Crystal  Space group  Theory  Remark  Energy of mixing ΔE_mix (reference states: Cs4AuBr3 and Cs4AgBr3, both in space group Cmmm) [meV atom⁻¹]
orthorhombic Cs8AgAuBr6  Immm  AM05  doubtful: it includes the strain energy of another functional's geometry  0.311